{"formula": "hydroxylated monoclinic HfO2(-111), with 2.3 terminal OH and 2.3 bridging OH per nm²", "case": "surface Hf atom (bonded to 6 O and H, and to C of the adsorbate; 1.5 Å below the adsorbate-free surface's top heavy atom; one of 2 alike) beside intact adsorbed AlMe3, coverage 0.76 per nm²", "xc": "r2SCAN+rVV10", "smallest bond length d(Hf–O) [Å]": 2.04, "d_max(Hf–O) [Å]": 2.21, "Hf-H bond distance [Å]": 2.27, "hafnium–carbon bond distance to the adsorbate [Å]": 2.42}